Calculated properties

- tetragonal Nb1 Ru2 V1 [P4/mmm], neutral Ru antisite on the vanadium site (Ru$_{V}$), 32-atom simulation cell: HSE12s mean density of states in a window of roughly ±0.4 eV centred on E$_{F}$ 0.716 states/eV per atom
- tetragonal Co2 Fe3 Ni2 Pt7 [P4/mmm], Pt-site Al (Al$_{Pt}$) (next to 8 Co and 4 Pt), with 14.3% aluminum: DFT-HSE06 mean density of states in a window of roughly ±0.4 eV centred on E$_{F}$ 0.361 states/eV per atom, DOS spin polarization near E$_{F}$ -39.75 %, net spin magnetization integrated over the cell 18.37 μ_B, largest on-site spin moment 3.562 μ_B